Calculated properties

formula; case; functional; remark; result
aqueous [Cu(CH5N)(H2O)3]⁺; "roughly seesaw, singlet, ligand bound by 1 amine N; ligand, in any protonation state: methylamine"; B3LYP-D4/C-PCM with no outer waters; -; highest harmonic vibrational frequency 3845 1/cm
amorphous In-Ga-Zn oxide (In:Ga:Zn = 4:2:3); O atom (bonded to 1 In, 1 Ga and 2 Zn at 1.88 to 2.41 Å), defect-free, quenched sample 2; r2SCAN with semicore states; "such values missed their lab check; a learned potential made the glass"; electric quadrupole coupling constant C_Q of the O-17 nucleus 2.55 MHz